Computed values

| crystal | symmetry | case | functional | remark | result |
|---|---|---|---|---|---|
| low-cristobalite SiO₂ (101) facet terminated by single silanols at 4.9/nm² | - | N atom (in a molecule with no bond to the surface; bonded to 2 H and N; accepting an H bond from O; one of 2 alike) of intact adsorbed N2H4, surface coverage 0.61 nm⁻² | r2SCAN on r2SCAN+rVV10 geometries | - | Bader charge on N in the ground state -0.79 e; final-state partial charge on N from Bader analysis, including the charge of the core hole -0.91 e; ΔN_Bader of the adsorbate (core-hole state minus ground state, overestimates charge transfer) 0.13 |
| wurtzite aluminium nitride | P6₃mc | silicon-for-aluminum substitution, q = -1 | r2SCAN | - | average net Bader charge of 3 nitrogen atoms at a distance of 3.2 Å from the defect centre -2.40 e; Bader atomic charge at a single Al site (distance to defect centre: 3.5 Å) 2.39 e; average net Bader charge of 2 aluminum atoms at a distance of 3.6 Å from the defect centre 2.40 e; Bader atomic charge at a single Al site (distance to defect centre: 4.8 Å) 2.40 e |
| β-Si₃N₄ (0001) with surface densities of 6.0 nm⁻² for OH and 6.0 nm⁻² for NH | - | surface N atom (bonded to 3 Si; 1.2 Å below the surface's top heavy atom; one of 3 alike) | r2SCAN on r2SCAN+rVV10 geometries | the surface is metastable, as it has a lower form | Bader charge on N in the ground state -2.30 e; final-state partial charge on N from Bader analysis, including the charge of the core hole -1.70 e |
| pristine GaN(101̄0) | - | surface N atom (bonded to 3 Ga, and to Hf of the adsorbate; 0.2 Å above the adsorbate-free surface's top heavy atom) beside the adsorbed product of the step Hf(NMe2)4 → Hf(NMe2)3* + NMe2*, surface coverage 1.01 nm⁻² | r2SCAN on r2SCAN+rVV10 geometries | the product may have lower forms | Bader charge on N in the ground state -1.63 e; final-state partial charge on N from Bader analysis, including the charge of the core hole -1.36 e |